Computed values

crystal & symmetry & case & method & remark & result \\
\hline
ordered Si$_{0.5}$Ge$_{0.25}$Sn$_{0.25}$ & Pmm2 & - & r²SCAN & - & lowest ω$_{opt}$(Γ) (< 0 if imaginary) 85.43 cm-1 \\
Cr$_3$Mo$_3$Si$_2$ & R$\bar{3}$ & - & OFR2 & - & DOS near E$_F$ (about ±0.4 eV) 0.613 states/eV per atom \\
C$_{24}$H$_{12}$B$_2$N$_4$S$_4$ & P$\bar{1}$ & under an applied pressure of 1 GPa & rVV10 & - & lowest ω$_{opt}$(Γ) (< 0 if imaginary) 39.91 cm-1 \\
C$_9$H$_5$N & P$\bar{1}$ & under an applied pressure of 1.5 GPa & HSE06+D3(BJ) & - & calculated direct gap E$_g$,dir 3.778 eV \\
Ca$_5$Cd$_4$Al & P4/mmm & - & GGA-PBEsol & - & G$_{Hill}$ 23.12 GPa; Young's modulus E in the Hill approximation 57.26 GPa; elastic stiffness c11 52.66 GPa; elastic stiffness c12 28.36 GPa; elastic stiffness c13 28.36 GPa; elastic stiffness c33 52.80 GPa \\
Cu$_5$PtNi$_2$ & I4/mmm & - & GGA-PBEsol & - & atomic volume 11.6 Å³/atom \\
ordered Sr$_{0.5}$Ca$_{0.5}$O$_2$ & C2 & - & HSE & - & calculated direct gap E$_g$,dir 5.600 eV \\
CaMnAlIn$_2$ & P4/mmm & - & PBEsol+DMFT & not the ground state & largest persistent d-electron local moment in the paramagnet 1.045 μ_B; largest unscreened (instantaneous) d-shell local moment 2.208 μ_B; m*/m$_{band}$ 1.740 \\
thallium(I) selenide & P$\bar{3}$m1 & - & LDA & doubtful: it relaxed to a cell whose proportions differ from the given one's by over 8% & bulk elastic modulus 28 GPa \\
barium hexafluoronickelate(IV) & R$\bar{3}$m & +1.5% (0001) biaxial strain & DD-r2SCANH & - & calculated energy gap 5.97 eV \\
Zr$_2$V$_4$Mo$_2$Si$_3$Ge & C2 & - & r²SCAN & - & theoretical density 6.673 g/cm3; avg. NN distance r$_{NN}$ 2.542 Å; lattice parameter a 8.678 Å; b 8.382 Å; cell parameter along the c axis 5.028 Å; lattice angle β of the conventional cell 90.11 deg \\
BaSr3Ca4Bi4S2 & Amm2 & - & BLYP & - & calculated direct gap E$_g$,dir 0.903 eV \\
BaPdGa & P2$_1$/c & in the unit cell of CaPdGa & r²SCAN & - & DOS near E$_F$ (about ±0.4 eV) 0.503 states/eV per atom \\
ordered Hf$_{0.75}$Zr$_{0.25}$O$_2$ & P$\bar{4}$m2 & under biaxial strain of -3% in the (001) plane, other dimensions fixed & LDA & - & calculated energy gap 4.37 eV \\
TiIn3C3 & P63/mmc & - & PET-OMat-S (machine-learned potential) & - & bulk elastic modulus 96 GPa \\
Ru3Ga & Fm-3m & on the lattice of Co3Ga & LDA (VWN) & - & DOS near E$_F$ (about ±0.2 eV) 1.044 states/eV per atom; Fermi-surface average of v$_F$ 2.310 10⁵ m/s \\
TiSeO & P3$_1$ & - & HSE & - & calculated energy gap 2.28 eV \\
Mg$_3$Be$_3$Se$_5$Te & P3m1 & - & HSE & - & formation enthalpy -1.03 eV atom⁻¹ \\
CdSc$_2$SiO$_6$ & R3 & - & MACE-MPA-0 (machine-learned potential) & - & bulk elastic modulus 160 GPa \\
PdS$_2$Br$_6$ & P$\bar{1}$ & - & HSE & - & calculated energy gap 2.23 eV \\
SrPtSn$_2$Ge & I4mm & - & GGA-PBEsol & - & formation enthalpy -0.66 eV atom⁻¹ \\
BaCu$_2$SnGe & I4mm & under biaxial strain of +2.4% in the (001) plane, other dimensions fixed & r2SCAN+SOC & - & calculated energy gap 0.00 eV \\
inverse spinel nickel gallate & Imma & - & mTASK & - & highest spin moment of any atom 1.706 μ_B \\
C$_7$H$_4$BrNO & P2$_1$ & under an applied pressure of 1 GPa & G0W0+BSE & - & E$_b$ (lowest direct exciton) 1.002 eV; lowest bright exciton energy 4.016 eV; n at 589 nm including e–h interaction 1.875 \\